Simulation summary

1. LaRh₂In₂B (P4/mmm, no. 123): r2SCAN (remark: without LO-TO splitting) ω_max(Γ) 421 1/cm
2. AuSbSe₂ (R3̄m, no. 166): PET-OMAD-S (machine-learned potential) ΔE_f -0.01 eV/atom
3. AuZn₅ (P6̄2m, no. 189), -1.5% biaxial strain parallel to (0001): r²SCAN+rVV10 volume 14.1 Å^3/atom
4. PdIn (P213): LDA DOS within ~0.2 eV of E_F 0.274 states/eV per atom
5. ordered Sn₀.₁Ge₀.₃Si₀.₆ (R3m, no. 160): r2SCAN volume 22.2 Å^3/atom
6. Ba2SrSO6 (Fm-3m): LAK computed E_g 4.55 eV
7. CsHS (P2₁/m, no. 11), same cell size and shape as RbHS: HSE06 computed E_g 4.34 eV
8. Mo4Se7S (Cm), on the lattice of Zr4Se7S: r²SCAN+rVV10 DOS within ~0.4 eV of E_F 0.686 states/eV per atom, spin polarization near E_F 0.09 %, maximum spin magnetic moment on a single atom 1.115 μ_B